{"formula": "C₁₃H₁₃ClN₂O", "sg": "P-1", "xc": "r²SCAN+rVV10", "mean Bader charge (C) [e]": 0.12, "mean Bader charge (H) [e]": 0.23, "mean Bader charge (O) [e]": -1.22, "mean Bader charge (N) [e]": -1.33, "mean Bader charge (Cl) [e]": -0.76}
{"formula": "C₄H₆HgN₈", "sg": "I4₁/a", "xc": "r²SCAN+rVV10", "hole mass (in the ab plane) [m_e]": 2.9}
{"formula": "Sr₃Ni₇B₂", "sg": "R-3m", "xc": "DFT (r2SCAN)", "bulk modulus [GPa]": 96}
{"formula": "Ta₃Ge₂", "sg": "P4/mbm", "xc": "DFT (r2SCAN)", "bulk modulus [GPa]": 204}
{"formula": "Sc₆GaBi₂", "sg": "P-62m", "xc": "DFT (r2SCAN)", "site moments (Ga) [μB]": -0.10, "site moments (Bi) [μB]": -0.03}
{"formula": "Ba₃La₃MgSe₈", "sg": "R-3m", "xc": "r²SCAN+rVV10", "interband ε2 (0.5 eV)": 0.49, "interband ε2 (0.75 eV)": 0.10, "interband ε2 (1 eV)": 0.11, "interband ε2 (1.25 eV)": 0.49, "interband ε2 (1.5 eV)": 0.46, "interband ε2 (2 eV)": 0.79}
{"formula": "Y₆Ag₅Sn", "sg": "Immm", "xc": "DFT (r2SCAN)", "elastic constant (C44) [GPa]": 34.4, "elastic constant (C55) [GPa]": 17.7, "elastic constant (C66) [GPa]": 38.1}
{"formula": "lutetium carbodiimide (Lu₂(CN₂)₃)", "sg": "R-3c", "xc": "DFT (r2SCAN)", "bulk modulus [GPa]": 85}